Computed values

Calculations on orthorhombic Cs2Ni3S4 (space group Fmmm) with r2SCAN yield a shear modulus G of 9 GPa and a Young modulus of 25 GPa.